Calculated properties

compound; case; method; remark; result
(111) superlattice composed of the perovskites CaTiO3 and CaZrO3; alternating 2 and 2 cation planes, zero stress, space group Pc; r²SCAN+rVV10; not checked against measurements; "effective number of nearest neighbors around Ti 6; maximum displacement d_max of Ti from its ideal site 0.03 Å; mean distance between zirconium and its coordinating neighbours 2.080 Å; smallest nearest-neighbor distance around Zr 2.055 Å; effective number of nearest neighbors around Zr 6; maximum displacement d_max of Zr from its ideal site 0.04 Å"
perovskite CaTiO3 with 1 Ga for Ti and 1 Ta for Ti in 8 formula units; lowest arrangement found, stress-free, space group P1; r²SCAN+rVV10; not checked against measurements; "effective number of nearest neighbors around Ti 5.9; maximum displacement d_max of Ti from its ideal site 0.08 Å; mean distance between tantalum and its coordinating neighbours 1.971 Å; smallest nearest-neighbor distance around Ta 1.956 Å; effective number of nearest neighbors around Ta 6; maximum displacement d_max of Ta from its ideal site 0.01 Å"